Computed values

[ωB97M-V/SMD//B3LYP-D4 with no outer waters] aqueous [VF6]⁻, octahedral, singlet: Wiberg bond order of the V–F bond = 0.77